With MACE-MPA-0 (machine-learned potential), we obtain for ZnCd4SSe4 (space group Imm2) (+4.5% shear strain between [100] and [010]) an energy relative to the unstrained cell of 1.477 meV/atom and a shear stress of 0.372 GPa.

Calculations on 2H-SiC (space group P6$_{3}$mc) (+0.8% uniaxial strain along [1-100]) with PBEsol yield an energy relative to the unstrained cell of 0.919 meV/atom and a uniaxial stress, positive in tension of 3.774 GPa.

Calculations on InGaAsSb (space group Pmm2) (-4.5% uniaxial strain along [100], other dimensions held) with MACE-MPA-0+D3(BJ) (machine-learned potential) yield an energy relative to the unstrained cell of 15.35 meV/atom and a uniaxial stress, positive in tension of -3.942 GPa.

Calculations on CaAg$_{2}$GeS$_{4}$ (space group I222) (+0.75% uniaxial strain along [100]) with r²SCAN+D3(BJ) yield an energy relative to the unstrained cell of 0.210 meV/atom and a uniaxial stress, positive in tension of 0.417 GPa.